r2SCAN+rVV10 gives rubidium silver vanadium selenide (Rb₂AgVSe₄) (space group Fddd, #70) a zz component of the Rb electric-field-gradient tensor in its principal axis system of 1.39 ×10²¹ V/m², a (V_xx − V_yy)/V_zz at the Rb site of 0.15, a Rb quadrupolar coupling magnitude of 4.49 MHz, a highest Rb NQR frequency of 2.25 MHz, a zz component of the Ag electric-field-gradient tensor in its principal axis system of -4.60 ×10²¹ V/m² and a (V_xx − V_yy)/V_zz at the Ag site of 0.23.

r2SCAN+rVV10 gives cesium thallium chloride (CsTl₃Cl₆) (space group P2₁/c, #14) a zz component of the Cs electric-field-gradient tensor in its principal axis system of -7.73 ×10²¹ V/m², a (V_xx − V_yy)/V_zz at the Cs site of 0.83, a Cs quadrupolar coupling magnitude of 0.641 MHz and a highest Cs NQR frequency of 0.127 MHz.